Calculations on BaMg<sub>2</sub>Sb<sub>2</sub>(0001) on a Sb<sub>2</sub>Te<sub>3</sub>(0001) substrate with r2SCAN+rVV10 with HSE06 band edges yield a hole barrier from BaMg<sub>2</sub>Sb<sub>2</sub> into Sb<sub>2</sub>Te<sub>3</sub> of 0.326 eV and an electron barrier from Sb<sub>2</sub>Te<sub>3</sub> into BaMg<sub>2</sub>Sb<sub>2</sub> of 1.28 eV. With r2SCAN+rVV10 with HSE06 band edges, we obtain for Pnma Ca2GeO4(010) on P63/mmc MgMoN2(0001) a hole barrier from Ca<sub>2</sub>GeO<sub>4</sub> into MgMoN<sub>2</sub> of -5.67 eV and an electron barrier from MgMoN<sub>2</sub> into Ca<sub>2</sub>GeO<sub>4</sub> of -1.49 eV. Calculations on ThCl<sub>4</sub>(100) on a Li<sub>2</sub>Se(111) substrate with r2SCAN+rVV10 with HSE06 band edges yield a hole barrier from ThCl<sub>4</sub> into Li<sub>2</sub>Se of -4.25 eV and an electron barrier from Li<sub>2</sub>Se into ThCl<sub>4</sub> of -2.85 eV. With r2SCAN+rVV10 with HSE06 band edges, we obtain for BiInO<sub>3</sub>(110) on a Sr<sub>2</sub>ZnN<sub>2</sub>(001) substrate a hole barrier from BiInO<sub>3</sub> into Sr<sub>2</sub>ZnN<sub>2</sub> of -1.95 eV and an electron barrier from Sr<sub>2</sub>ZnN<sub>2</sub> into BiInO<sub>3</sub> of 0.269 eV. Calculations on PbSe(110) on a DyNiSb(110) substrate with r2SCAN+rVV10 with HSE06 band edges (remark: 4f levels left out) yield a hole barrier from PbSe into DyNiSb of -0.686 eV and an electron barrier from DyNiSb into PbSe of -0.808 eV. Calculations on B<sub>6</sub>As(10-11) on a Cu<sub>3</sub>TaS<sub>4</sub>(110) substrate with r2SCAN+rVV10 with HSE06 band edges yield a hole barrier from B<sub>6</sub>As into Cu<sub>3</sub>TaS<sub>4</sub> of -0.459 eV and an electron barrier from Cu<sub>3</sub>TaS<sub>4</sub> into B<sub>6</sub>As of 0.0855 eV. Calculations on HfPdSn(100) on a ZnTe(100) substrate, lattice match 2 with r2SCAN+rVV10 with HSE06 band edges yield a hole barrier from HfPdSn into ZnTe of 0.926 eV and an electron barrier from ZnTe into HfPdSn of -0.527 eV. With r2SCAN+rVV10 with HSE06 band edges, we obtain for KMgF<sub>3</sub>(110) on a BaMg<sub>2</sub>As<sub>2</sub>(0001) substrate a hole barrier from KMgF<sub>3</sub> into BaMg<sub>2</sub>As<sub>2</sub> of -6.88 eV and an electron barrier from BaMg<sub>2</sub>As<sub>2</sub> into KMgF<sub>3</sub> of 1.34 eV. Calculations on BaCu<sub>2</sub>S<sub>2</sub>(100) on a Ta<sub>3</sub>N<sub>5</sub>(001) substrate with r2SCAN+rVV10 with HSE06 band edges yield a hole barrier from BaCu<sub>2</sub>S<sub>2</sub> into Ta<sub>3</sub>N<sub>5</sub> of 0.342 eV and an electron barrier from Ta<sub>3</sub>N<sub>5</sub> into BaCu<sub>2</sub>S<sub>2</sub> of 0.138 eV. Calculations on SrCN<sub>2</sub>(01-12) on a ScAl<sub>3</sub>N<sub>4</sub>(010) [wurtzite (11-20)] substrate with r2SCAN+rVV10 with HSE06 band edges yield a hole barrier from SrCN<sub>2</sub> into ScAl<sub>3</sub>N<sub>4</sub> of -0.0587 eV and an electron barrier from ScAl<sub>3</sub>N<sub>4</sub> into SrCN<sub>2</sub> of -0.690 eV. With r2SCAN+rVV10 with HSE06 band edges, we obtain for t-ZrO<sub>2</sub>(001) on a BaCu<sub>2</sub>O<sub>2</sub>(001) substrate a hole barrier from ZrO<sub>2</sub> into BaCu<sub>2</sub>O<sub>2</sub> of -4.52 eV and an electron barrier from BaCu<sub>2</sub>O<sub>2</sub> into ZrO<sub>2</sub> of -1.41 eV. Calculations on InSe(0001) [P6<sub>3</sub>/mmc] on a LaSF(001) substrate with r2SCAN+rVV10 with HSE06 band edges yield a hole barrier from InSe into LaSF of 1.18 eV and an electron barrier from LaSF into InSe of -0.0542 eV. With r2SCAN+rVV10 with HSE06 band edges, we obtain for NdPdBi(110) on a PbSe(110) substrate, lattice match 2 (remark: 4f levels left out) a hole barrier from NdPdBi into PbSe of 0.730 eV and an electron barrier from PbSe into NdPdBi of 0.632 eV. With r2SCAN+rVV10 with HSE06 band edges, we obtain for rhombohedral Ga<sub>2</sub>O<sub>3</sub>(0001) on a LiB<sub>3</sub>O<sub>5</sub>(210) substrate a hole barrier from Ga<sub>2</sub>O<sub>3</sub> into LiB<sub>3</sub>O<sub>5</sub> of 1.00 eV and an electron barrier from LiB<sub>3</sub>O<sub>5</sub> into Ga<sub>2</sub>O<sub>3</sub> of -2.78 eV. With r2SCAN+rVV10 with HSE06 band edges, we obtain for SnSb<sub>2</sub>Te<sub>4</sub>(0001) on a SrTiO<sub>3</sub>(110) substrate a hole barrier from SnSb<sub>2</sub>Te<sub>4</sub> into SrTiO<sub>3</sub> of 2.17 eV and an electron barrier from SrTiO<sub>3</sub> into SnSb<sub>2</sub>Te<sub>4</sub> of -0.946 eV. With r2SCAN+rVV10 with HSE06 band edges, we obtain for Fm-3m SnF3(100) on F-43m HoNiSb(100) (remark: 4f levels left out) a hole barrier from SnF<sub>3</sub> into HoNiSb of -3.30 eV and an electron barrier from HoNiSb into SnF<sub>3</sub> of 0.261 eV.